Calculated properties

When Th2OsSi2 [C2/m, no. 12] is calculated with r2SCAN+rVV10, the energy of formation is -0.7 eV per atom.
When In2GeS [I-42d, no. 122] is calculated with DD-r2SCANH with spin-orbit coupling, the excess of the least direct gap over the band gap by DD-r2SCANH is 0.01 eV.